Task: estimate the RPBE//r2SCAN+rVV10 result for the reaction O-GaMe2* + tBuOH → O-GaMe(OtBu)* + CH4 (co-reactant's ligand exchange; following O-H* + GaMe3 → O-GaMe2* + CH4; the grafted Ga is bonded to one O and one OH of the surface) on hydroxylated α-cristobalite SiO₂(101) (single silanols, 4.9 OH/nm²) (cell area 1.63 nm²) (remark: not checked against measurements).
Answer: reactant Ead (negative for exothermic adsorption) -0.22 eV, E(separated products) − E(separated reactants) -0.59 eV, ΔE_rxn (separated reactants → separated products, best site found) -0.78 eV, energy change on going from infinitely separated reactants to surface-bound products, before any desorb -0.41 eV and desorption energy of the gaseous byproduct -0.18 eV